Calculated properties

Crystal & Symmetry & System & Method & E_vac − E_VBM [eV] & lab value \\
\hline
Cs2TeCl4Br2 & I4/mmm & (100) surface plane, t_film = 3.8 Å & LDA & 6.41 & - \\
aluminium arsenide & - & (110) surface plane, t_film = 10.0 Å & PBEsol & 5.35 & AlAs (F-43m): ionisation energy = 6 eV \\
yttrium disulfide & C2/m & (010) surface plane, t_film = 4.3 Å & r²SCAN & 5.60 & - \\
VCuK2Se4 & Fddd & (100) surface plane, t_film = 4.2 Å & r²SCAN & 4.16 & - \\